Within r²SCAN+SOC, a neutral vacant titanium site (site 2 of 2) in Zr4Ti3N7 in P-1, no. 2 (28 atoms per supercell, pure elements as reference) (remark: doubtful: it includes the strain energy of another functional's geometry) is found to have an energy of formation of 2.91 eV.

Within PBEsol+DMFT, Pt3Ni5 in C2/m is found to have a highest long-lived on-site d-electron moment in the paramagnetic (PM) phase of 0.435 μ_B and a largest unscreened (instantaneous) d-shell local moment of 1.061 μ_B.

The (110) surface of Y3AuZn2 in P4/mmm (10.0 Å film) was studied in PBEsol, where its surface energy σ equals 1.16 J/m^2.

Within HSEsol+SOC, a (100)-oriented surface of PtSnSe in Pca21, no. 29 (6.3 Å thin film) is found to have an electron affinity χ of 4.28 eV.